Simulation summary

ωB97M-V/SMD//B3LYP-D4 predicts that the third transition state in the aqueous cleavage of the Si-N bond of Si(NH2)2-NH in the ring Si(NH2)2NH(SiH2NH) (a cluster model of silicon nitride) by H3PO4 (3 further explicit waters, etchant at 1 mol/L, associative path; at this point: Si-N breaks) has a Wiberg bond index (WBI) for the Si-N bond to the departing group of 0.17, an IAO charge on the central Si atom of 1.78 e and an IAO atomic charge on the departing N atom of -1.01 e.

ωB97M-V/SMD//B3LYP-D4 gives the first intermediate in the aqueous cleavage of the Si-N bond of Si(NH2)2-NH in the ring Si(NH2)2NH(SiH2NH) (a cluster model of silicon nitride) by H3PO4 (3 further explicit waters, etchant at 1 mol/L, associative path; at this point: adduct) a Wiberg bond index (WBI) for the Si-N bond to the departing group of 0.59, an IAO charge on the central Si atom of 1.72 e, an IAO atomic charge on the departing N atom of -1.16 e and a Si-O WBO (newly formed bond) of 0.58.

ωB97M-V/SMD//B3LYP-D4 predicts that the fifth intermediate in the aqueous cleavage of the Si-N bond of Si(NH2)3-NHSiF3 (a cluster model of silicon nitride) by HF with H3O⁺ (3 further explicit waters, etchant at 1 mol/L, its parts already together, associative path; at this point: adduct) has a Wiberg bond index (WBI) for the Si-N bond to the departing group of 0.40, an IAO charge on the central Si atom of 1.78 e and an IAO atomic charge on the departing N atom of -1.00 e.

ωB97M-V/SMD//B3LYP-D4 predicts that the second intermediate in the aqueous cleavage of the Si-N bond of SiF2-NH in the ring SiF2NH(SiH2NH)2 (a cluster model of silicon nitride) by acid hydrolysis with H3O⁺ (3 further explicit waters, etchant at 1 mol/L, associative path; at this point: adduct) has a Wiberg bond index (WBI) for the Si-N bond to the departing group of 0.72, an IAO charge on the central Si atom of 1.88 e, an IAO atomic charge on the departing N atom of -1.18 e and a Si-O WBO (newly formed bond) of 0.68.

ωB97M-V/SMD//B3LYP-D4 gives the intermediate in the aqueous cleavage of the Si-N bond of Si(NHSiH3)2(OH)-NHSiH3 (a cluster model of silicon nitride) by HF2⁻ with NH4⁺ (3 further explicit waters, etchant at 1 mol/L, its parts already together, associative path; at this point: adduct) a Wiberg bond index (WBI) for the Si-N bond to the departing group of 0.43, an IAO charge on the central Si atom of 1.78 e, an IAO atomic charge on the departing N atom of -0.95 e and a Si-F WBO (newly formed bond) of 0.46.

ωB97M-V/SMD//B3LYP-D4 gives the intermediate in the aqueous cleavage of the Si-N bond of Si(OPO(OH)2)(OH)2-NHSiH3 (a cluster model of nitride in phosphoric acid) by H3PO4 (3 further explicit waters, etchant at 1 mol/L, associative path; at this point: adduct) a Wiberg bond index (WBI) for the Si-N bond to the departing group of 0.44, an IAO charge on the central Si atom of 1.86 e and an IAO atomic charge on the departing N atom of -0.94 e.

ωB97M-V/SMD//B3LYP-D4 gives the second intermediate in the aqueous cleavage of the Si-N bond of Si(NH2)3-NHSiF3 (a cluster model of silicon nitride) by water (3 further explicit waters, in pure water, associative path; at this point: adduct) a Wiberg bond index (WBI) for the Si-N bond to the departing group of 0.61, an IAO charge on the central Si atom of 1.72 e, an IAO atomic charge on the departing N atom of -1.23 e and a Si-O WBO (newly formed bond) of 0.55.

ωB97M-V/SMD//B3LYP-D4 predicts that the fifth intermediate in the aqueous cleavage of the Si-N bond of Si(NH2)2F-NHSiH3 (a cluster model of silicon nitride) by HF2⁻ with NH4⁺ (3 further explicit waters, etchant at 1 mol/L, its parts already together, associative path; at this point: adduct) has a Wiberg bond index (WBI) for the Si-N bond to the departing group of 0.43, an IAO charge on the central Si atom of 1.88 e and an IAO atomic charge on the departing N atom of -0.94 e.